[r2SCAN+rVV10] Sc (scandium) (space group No. 225): DOS within ~0.4 eV of E_F = 1.788 states/eV per atom
[GGA-PBE] WGeSi (space group No. 12): DOS within ~0.4 eV of E_F = 0.198 states/eV per atom
[rev-vdW-DF2] GaGe₂SbTe₅ (space group No. 156), neutral tellurium monovacancy (next to 6 Ge), simulation box of 36 atoms: DOS within ~0.4 eV of E_F = 0.335 states/eV per atom
[revTPSS] RuRhAl₂ (space group No. 123), neutral rhodium antisite on the ruthenium site, simulation box of 32 atoms: DOS within ~0.4 eV of E_F = 0.347 states/eV per atom
[rev-vdW-DF2] Si₃CGe₂ (space group No. 8), boron atom occupying a carbon lattice site (site 2 of 2), 1/6 substitution: DOS within ~0.4 eV of E_F = 0.084 states/eV per atom
[DFT-LDA] B2 ScCu (space group Pm-3m): DOS within ~0.4 eV of E_F = 0.817 states/eV per atom
[GGA-PBEsol] HfN (space group F-43m), B substituting for N, 1 in 16: DOS within ~0.4 eV of E_F = 0.324 states/eV per atom
[DFT-LDA] WTaS₄ (space group No. 187): DOS within ~0.4 eV of E_F = 0.333 states/eV per atom
[GGA-PBEsol] Pt3NiAl6 (space group P3m1): DOS within ~0.4 eV of E_F = 0.216 states/eV per atom
[GGA-PBEsol] TiAl₃ (titanium trialuminide) (space group No. 12): DOS within ~0.4 eV of E_F = 0.352 states/eV per atom
[GGA-PBE] TiMoTe₃Se, two-dimensional (2D) nanosheet: DOS within ~0.4 eV of E_F = 0.645 states/eV per atom, mixing enthalpy ΔH_mix with respect to TiMoSe₄ and TiMoTe₄ in the same 2D structure = 7.076 meV atom⁻¹
[GGA-PBE] ordered WGe₀.₅Si₁.₅ (space group No. 38), neutral germanium monovacancy, simulation box of 36 atoms: DOS within ~0.4 eV of E_F = 0.289 states/eV per atom
[r2SCAN meta-GGA] GeSi14C (space group P3m1): DOS within ~0.4 eV of E_F = 0.058 states/eV per atom
[r2SCAN meta-GGA] HfVH₄ (space group No. 166): DOS within ~0.4 eV of E_F = 0.317 states/eV per atom, DOS spin polarization near E_F = 25.69 %, largest local magnetic moment (spin contribution) = 1.808 Bohr magnetons
[r2SCAN meta-GGA] HfZrTa₂Se₈ (space group No. 10): DOS within ~0.4 eV of E_F = 0.383 states/eV per atom
[optB86b-vdW] TaWMo₂S₈ (space group No. 25), neutral tantalum antisite on the molybdenum site (site 1 of 2), simulation box of 24 atoms: DOS within ~0.4 eV of E_F = 0.308 states/eV per atom
[vdW-DF2] NbWSe₄ (space group No. 51), antimony atom occupying a selenium lattice site (next to 1 Nb and 2 W), 1/16 substitution: DOS within ~0.4 eV of E_F = 0.514 states/eV per atom
[PW91] CoNiAl₃ (space group No. 160), zinc atom occupying a nickel lattice site, doped with 25% zinc: DOS within ~0.4 eV of E_F = 0.712 states/eV per atom, DOS spin polarization near E_F = -28.41 %, net μ_spin per cell = 4.265 Bohr magnetons, largest local magnetic moment (spin contribution) = 1.216 Bohr magnetons
[GGA-PBE] Zr₄CN₃ (space group No. 65), sulfur atom occupying a nitrogen lattice site (site 2 of 2), 1/12 substitution: DOS within ~0.4 eV of E_F = 0.301 states/eV per atom
[GGA-PBEsol] HfZrTiN₃ (space group No. 107), neutral hafnium antisite on the titanium site, simulation box of 30 atoms: DOS within ~0.4 eV of E_F = 0.352 states/eV per atom
[r2SCAN meta-GGA] Co₂Ni₃Si₁₀ (space group No. 12), neutral cobalt monovacancy, simulation box of 45 atoms: DOS within ~0.4 eV of E_F = 0.202 states/eV per atom
[GGA-PBE] HfTiN (space group No. 65), neutral nitrogen monovacancy (next to 2 Hf and 4 Ti), simulation box of 24 atoms: DOS within ~0.4 eV of E_F = 0.563 states/eV per atom
[vdW-DF-C09] MoTaS₄ (space group No. 187), neutral hydrogen in an interstitial position, simulation box of 24 atoms: DOS within ~0.4 eV of E_F = 0.218 states/eV per atom
[DFT-LDA] Ti₂NCl (space group No. 187), carbon atom occupying a nitrogen lattice site, 1/9 substitution: DOS within ~0.4 eV of E_F = 0.610 states/eV per atom